Ir(111), with a quarter layer of O in fcc hollows (2×2), S atom (bonded to C, and to Ir of the surface) of intact adsorbed COS, coverage 0.98 per nm²; r2SCAN ΔSCF on r2SCAN+rVV10 geometries (remark: its lab check passed, but had no case like this; at best metastable, as a reacted form is lower); S 2p3/2 XPS peak position on a Fermi-referenced binding-energy scale calibrated with one measured line: 161.17 eV
H–Si(100)(2×1) with one Si–H bond per dimer atom, S atom (in F2S; bonded to 2 F, and to 2 Si of the surface) of reacted SF4 (split into F2S (on Si) and 2 × F (on Si)), θ = 0.85 nm⁻²; HSE06 ΔSCF on r2SCAN+rVV10 geometries (remark: its lab check passed, but had no case like this; other products may be lower; less sure, as electrons probably drifted into a level that the hole pulls down); S 2p3/2 XPS peak position on a binding-energy scale zeroed at the adsorbate-free surface's vacuum level and calibrated with one measured line: 169.20 eV
bare cubic TaN(100), distorted, S atom (in SH; bonded to H, and to 2 Ta of the surface) of reacted H2S (split into SH (on Ta) and H (on Ta)), coverage 0.65 per nm²; RPBE ΔSCF on r2SCAN+rVV10 geometries (remark: its lab check passed, but had no case like this; the thin slab distorts; the surface is metastable, as it has a lower form; the slab is probably too thin, so it may be 0.4 eV off; other products may be lower); S 2p3/2 XPS peak position on a Fermi-referenced binding-energy scale calibrated with one measured line: 162.63 eV
clean (110) surface of NiAl, S atom (bonded to 2 H, and to Ni of the surface) of intact adsorbed H2S, θ = 1.08 nm⁻²; RPBE ΔSCF on r2SCAN+rVV10 geometries (remark: its lab check passed, but had no case like this); S 2p3/2 XPS peak position on a Fermi-referenced binding-energy scale calibrated with one measured line: 163.95 eV